Simulation summary

Compound, Symmetry, Case, Method, Remark, Result
MoReS4, Pm, "two-dimensional structure, 2 layers", LDA, -, D(E) averaged from about 0.2 eV below to about 0.2 eV above E_F 0.478 states/eV per atom
CoNiGeSi, Pmc21, -, r²SCAN, -, D(E) averaged from about 0.2 eV below to about 0.2 eV above E_F 0.323 states/eV per atom
FeB-type titanium monosilicide, -, -, LDA (VWN), -, D(E) averaged from about 0.2 eV below to about 0.2 eV above E_F 0.302 states/eV per atom
FeCoO2, P4/mmm, "(110) surface, 8.5 Å film", GGA-PBEsol, not the ground state; doubtful, D(E) averaged from about 0.2 eV below to about 0.2 eV above E_F 0.662 states/eV per atom
Pt2Sn3, P63/mmc, -, PW91, -, D(E) averaged from about 0.2 eV below to about 0.2 eV above E_F 0.322 states/eV per atom
Ni2GeSi, P21, -, GGA-PBE, -, D(E) averaged from about 0.2 eV below to about 0.2 eV above E_F 0.358 states/eV per atom
(100) LaMnAs surface, P4/nmm, 8.0 Å film, GGA-PBEsol, -, D(E) averaged from about 0.2 eV below to about 0.2 eV above E_F 0.900 states/eV per atom; spin polarization near the Fermi level -15.69 %; maximum site-projected spin moment 1.797 Bohr magnetons
Ba2CuO3, Immm, "(001) surface, 12.9 Å film", GGA-PBE, doubtful, D(E) averaged from about 0.2 eV below to about 0.2 eV above E_F 0.121 states/eV per atom